DFT results

Compound; Case; Method; Remark; Infrared band strength per cell for out-of-plane polarisation [km/mol]
(101)-oriented alpha-cristobalite SiO₂ with 4.9 Q3 Si-OH surface sites per nm²; "band of the antisymmetric C-H stretch of CH3 bonded to N (the higher in wavenumber of 2 such; 5 modes per cell) at the reacting site after the step Mg-O-H* + Hf(NMe2)4 → Mg-O-Hf(NMe2)3* + HNMe2 (earlier: MgCp2 binds at O-H and loses Cp as CpH, then H2O replaces the grafted group's Cp with OH, releasing CpH), 1.6 nm² cell"; DFT (PBEsol); "not checked against measurements; the product may have lower forms"; 17
silicon (111) surface terminated with one OH group per outermost atom; "band of the Si-O stretch of OH bonded to Si (mixed with the motion of the slab's own bonds; the lower in wavenumber of 2 such; 7 modes per cell) at the reacting site before the step O-H* + HfCl4 → O-HfCl3* + HCl, 1.2 nm² cell"; r²SCAN+rVV10; "not checked against measurements; an idealized termination"; 0.7